{"formula": "ScZr4Tl5", "sg": "No. 123", "xc": "DFT-PBEsol", "volume [Å³ per atom]": 22}
{"formula": "Ti4AuC2As", "sg": "No. 187", "xc": "PET-OMat-S (machine-learned potential)", "volume [Å³ per atom]": 14}
{"formula": "InZr4SnN4", "sg": "No. 8", "xc": "DFT (LDA)", "density of states within about 0.2 eV of the Fermi level [states/eV per atom]": 0.331}
{"formula": "Rh8Au", "sg": "I4/mmm", "xc": "SevenNet-l3i5 (machine-learned potential)", "formation energy [eV per atom]": 0.0}
{"formula": "CeNi2P2", "sg": "No. 139", "xc": "DFT (LDA)", "remark": "doubtful: the average over energy may be far from the value at the Fermi level itself, and can even change the other way", "density of states within about 0.2 eV of the Fermi level [states/eV per atom]": 1.213}
{"formula": "C7H8P4Te", "sg": "P21", "xc": "EV93", "hole mass (harmonic mean over directions) [m_e]": 0.810}
{"formula": "Ca2LaTaO6", "sg": "No. 148", "xc": "SOGGA", "electron effective mass [electron masses]": 0.75}
{"formula": "Ta3W3Mo2", "sg": "Immm", "case": "-1.2% uniaxial strain along [001]", "xc": "DFT-HSE06", "calculated band gap [eV]": 0.0}
{"formula": "VMn2", "sg": "No. 227", "xc": "SCAN+rVV10", "formation energy [eV per atom]": 0.1}
{"formula": "Ag4Pb", "sg": "C2/m", "xc": "r2SCAN+SOC", "remark": "doubtful: the cells may differ in a second way, such as a distortion that only some of them made, so their differences needn't come from the stated change", "volume [Å³ per atom]": 20}
{"formula": "PdIn2", "sg": "No. 140", "xc": "DFT-HSE06", "volume [Å³ per atom]": 21}
{"formula": "InCoGaF6", "sg": "C2", "xc": "AM05", "calculated band gap [eV]": 0.0}